Calculated properties

[HSE] corundum (alumina), C–C complex (C_O–C_O) (remark: a level of C_O–C_O may be missing): metastable ε(3+/2+) − Ev = 0.72 eV, metastable Ec − ε(3+/2+) = 7.39 eV, metastable ε(2−/3−) − Ev = 6.26 eV, metastable Ec − ε(2−/3−) = 1.84 eV